When the 180° domain wall on (010) in polar orthorhombic (Pca21) ZrO2 (with the tetragonal pattern reversed and the polar layers shifted by half a cell, strained across the polar axis by 0% along a and -1.5% along b) is calculated with r2SCAN (remark: not checked against measurements), the EDW is 257.6 mJ/m², the Em of the whole wall for one step, with O retained in its cation tetrahedron is 426.9 mJ/m² and the polarization change across the domain wall, O staying in its cation tetrahedron is 109.1 μC/cm2.
When the (010) 180° domain wall in orthorhombic Pca21 HfO2 (with the tetragonal pattern reversed and the polar layers in register, which is locally Pbca, strained across the polar axis by -3% along a and 0% along b) is calculated with HSE06 on r²SCAN+rVV10 geometries (remark: not checked against measurements), the EDW is -44.8 mJ/m² and the domain-wall migration barrier for a one-step move of the whole wall, oxygen crossing the cation plane is 280.9 mJ/m².
We ran PBEsol on the (010) 180° domain wall in orthorhombic Pca21 Hf0.5Zr0.5O2 (with the tetragonal pattern reversed and the polar layers in register, which is locally Pbca, cations ordered in planes that alternate along c, at +2% biaxial strain across the polar axis) (remark: not checked against measurements) and found that its EDW is 18.3 mJ/m², its domain-wall migration barrier for a one-step move of the whole wall, oxygen crossing the cation plane is 225.8 mJ/m² and its ΔP across the wall, with O crossing the cation plane is 139.7 μC/cm2.